compound & symmetry & functional & reflectance (450 nm) [%] & reflectance (550 nm) [%] & reflectance (633 nm) [%] & reflectance (650 nm) [%] \\
\hline
Pt$_3$Au$_5$ intermetallic & Cmmm, no. 65 & r²SCAN & 55 & 59 & 63 & 64 \\
Ba$_2$PtSn$_3$ intermetallic & Fmmm, no. 69 & r²SCAN & 37 & 42 & 43 & 44 \\
V4SiC2As & P-6m2 & r²SCAN & 43 & 53 & 56 & 56 \\
Mg$_5$Zn$_6$Al intermetallic & Immm, no. 71 & r²SCAN & 84 & 82 & 84 & 85 \\
AgZn$_7$Ga$_4$ intermetallic & P$\bar{3}$m1, no. 164 & r²SCAN & 83 & 85 & 86 & 86 \\
TaV2AuN & P4/mmm & r²SCAN & 54 & 52 & 53 & 53 \\
Y$_2$Ru$_5$Ga$_9$ intermetallic & I4/mmm, no. 139 & r²SCAN & 45 & 50 & 51 & 52 \\
RuRhPt$_2$ intermetallic & Cm, no. 8 & r²SCAN & 76 & 79 & 81 & 81 \\